Computed values

Formula; Case; Method; Remark; Zinc 2p3/2 ionisation energy referred to the adsorbate-free surface's vacuum level after calibration against a single measured line [eV]
bare non-crystalline InGaZnO4; "surface Zn atom (bonded to 3 O; 1.4 Å below the adsorbate-free surface's top heavy atom) beside reacted H2O (split into OH (on Ga and In) and H (on O)), adsorbed at an areal density of 0.86/nm²"; r2SCAN ΔSCF on r2SCAN+rVV10 geometries; "its lab check passed, but had no case like this; one small patch, and a learned potential made the glass; its calibration, in a metal, may not carry over; other products may be lower"; 1028.20
hydroxylated wurtzite ZnO(0001) surface with 5.6 OH per nm² in bridge sites; "surface Zn atom (bonded to 3 O, and to O of the adsorbate; 1.4 Å below the adsorbate-free surface's top heavy atom; one of 3 alike) beside the adsorbed product of the step OH* + MeSO3H → O3SMe* + H2O, adsorbed at an areal density of 0.92/nm²"; r2SCAN ΔSCF on r2SCAN+rVV10 geometries; "its lab check passed, but had no case like this; the slab has an unscreened polarization field; the slab's own field lowers the top's lines by roughly 0.2 eV against the substrate's; its calibration, in a metal, may not carry over; the product may have lower forms"; 1024.74